DFT results

With r2SCAN, we obtain for Ru4RhAl5 (P4/mmm) a resistivity at room temperature with current parallel to a of 7.9 μΩ-cm and a c-axis resistivity at room temperature of 12 μΩ-cm.

With r2SCAN, we obtain for SnNi2Sc2 (P4/mbm) a resistivity at room temperature with current parallel to a of 46 μΩ-cm and a c-axis resistivity at room temperature of 15 μΩ-cm.

With r2SCAN, we obtain for Ir2La3B2N3 (I4/mmm) a resistivity at room temperature with current parallel to a of 33 μΩ-cm and a c-axis resistivity at room temperature of 58 μΩ-cm.

With PBEsol + spin-orbit coupling, we obtain for Pt2PdMg3Sc3 (P-62m) a resistivity at room temperature with current parallel to a of 190 μΩ-cm and a c-axis resistivity at room temperature of 68 μΩ-cm.

With r2SCAN, we obtain for π-phase Al9FeMg3Si5 a resistivity at room temperature with current parallel to a of 47 μΩ-cm and a c-axis resistivity at room temperature of 56 μΩ-cm.

Calculations on LaZn3Ge (Cmcm) with r2SCAN yield a resistivity at room temperature with current parallel to a of 19 μΩ-cm, an electrical resistivity along the b axis at room temperature of 20 μΩ-cm and a c-axis resistivity at room temperature of 24 μΩ-cm.

Calculations on MoZrSi (Pnma) with r2SCAN yield a resistivity at room temperature with current parallel to a of 33 μΩ-cm, an electrical resistivity along the b axis at room temperature of 53 μΩ-cm and a c-axis resistivity at room temperature of 40 μΩ-cm.

With r2SCAN, we obtain for Pt3Pr7 (P63mc) a resistivity at room temperature with current parallel to a of 300 μΩ-cm and a c-axis resistivity at room temperature of 230 μΩ-cm.

With r2SCAN, we obtain for Ho2Au2In (P4/mbm) a resistivity at room temperature with current parallel to a of 65 μΩ-cm and a c-axis resistivity at room temperature of 25 μΩ-cm.

Calculations on NiYC2 (Amm2) with r2SCAN yield a resistivity at room temperature with current parallel to a of 34 μΩ-cm, an electrical resistivity along the b axis at room temperature of 86 μΩ-cm and a c-axis resistivity at room temperature of 140 μΩ-cm.

Calculations on Zr5Sb3As (P63/mcm) with r2SCAN yield a resistivity at room temperature with current parallel to a of 96 μΩ-cm and a c-axis resistivity at room temperature of 54 μΩ-cm.

With r2SCAN, we obtain for GaPt5Ti (P4/mmm) a resistivity at room temperature with current parallel to a of 11 μΩ-cm and a c-axis resistivity at room temperature of 22 μΩ-cm.